First-principles data

Calculations on tetragonal Sr2PbNbO6 (I4/m) with PBEsol (remark: doubtful: it includes the strain energy of another functional's geometry) yield a structural energy difference relative to the P4/mmm form of -110.0 meV atom⁻¹.
With PBE+U, we obtain for Ba2ZrTiO6 (Fm-3m) (remark: doubtful: it includes the strain energy of another functional's geometry) a structural energy difference relative to the P4/mmm form of -10.84 meV atom⁻¹.
Calculations on rhombohedral RuPd (R-3m) with revTPSS (remark: doubtful: it includes the strain energy of another functional's geometry) yield a structural energy difference relative to the P4/mmm form of -43.26 meV atom⁻¹.
With MACE-MPA-0 (machine-learned potential), we obtain for monoclinic hafnium zirconate (HfZrO4) (P21/c) a structural energy difference relative to the P4/mmm form of -42.58 meV atom⁻¹.
With SevenNet-l3i5 (machine-learned potential), we obtain for rhombohedral Pb2HfTiO6 (R3m) a structural energy difference relative to the P4/mmm form of -25.41 meV atom⁻¹.
With LDA+U, we obtain for tetragonal Sr2ZrTiO6 (I4/m) (remark: doubtful: it includes the strain energy of another functional's geometry) a structural energy difference relative to the P4/mmm form of -38.30 meV atom⁻¹.
Calculations on cubic PbBi (Pm-3m) with LAK (remark: doubtful) yield a structural energy difference relative to the P4/mmm form of 19.92 meV atom⁻¹.
With SevenNet-l3i5 (machine-learned potential), we obtain for tetragonal CdCoO3 (P4/mmm) (initial space group P4/mbm) a structural energy difference relative to the P4/mmm form of 0.00 meV atom⁻¹.
With LDA, we obtain for tetragonal Sr2ZrNbO6 (I4/m) (remark: doubtful: it includes the strain energy of another functional's geometry) a structural energy difference relative to the P4/mmm form of -26.29 meV atom⁻¹.
Calculations on tetragonal Sr2SnTiO6 (I4/m) with LDA (remark: doubtful: it includes the strain energy of another functional's geometry) yield a structural energy difference relative to the P4/mmm form of -22.02 meV atom⁻¹.
Calculations on hexagonal NiCu (P-6m2) with PBE (remark: doubtful: it includes the strain energy of another functional's geometry) yield a structural energy difference relative to the P4/mmm form of -20.98 meV atom⁻¹.
With WC, we obtain for rhombohedral NiPd (R-3m) (remark: doubtful: it includes the strain energy of another functional's geometry) a structural energy difference relative to the P4/mmm form of 32.98 meV atom⁻¹.
With r²SCAN, we obtain for tetragonal lead zirconate titanate 50/50 (Pb2ZrTiO6) (P4mm) a structural energy difference relative to the P4/mmm form of -44.04 meV atom⁻¹.
With PBE, we obtain for tetragonal BaPd2P2 (I4/mmm) (initial space group C2/m) a structural energy difference relative to the P4/mmm form of 32.90 meV atom⁻¹.
Calculations on cubic bismuth antimonide (BiSb) (Fm-3m) with WC (remark: doubtful: it includes the strain energy of another functional's geometry) yield a structural energy difference relative to the P4/mmm form of -18.88 meV atom⁻¹.
With AM05, we obtain for MgZnO2 (R-3m) a structural energy difference relative to the P4/mmm form of 5.19 meV atom⁻¹.